compound	symmetry	case	method	Bader charge of Ba (ground state) [e]
monoclinic HfO2	P21/c	Ba on Hf's site next to S on O's site, charge +2, on the O site with 3 Hf at 2.04 to 2.14 Å, atom: Ba with 9 O at 2.34 to 3.15 Å and 1 S at 3.14 Å, part of the defect	r2SCAN meta-GGA	1.57